First-principles data

formula; symmetry; system; method; remark; result
SnZnS2; P-6m2; on the lattice of PbZnS2; LDA; doubtful; hole effective mass (harmonic mean over directions) 0.665 m₀
orthorhombic NiPtSi₂; Pmc2₁; +2.4% biaxial strain in the (010) plane; CHGNet 0.3.0 (machine-learned potential); -; average volume per atom 14 Å³/atom
tetragonal AgAl₂CuS₄; I4̄; -; MACE-MPA-0 (machine-learned potential); -; lowest zone-center optical phonon frequency (negative if imaginary) 48.24 cm^-1
Sn3Sb4; P63/m; -; LDA; -; average volume per atom 37 Å³/atom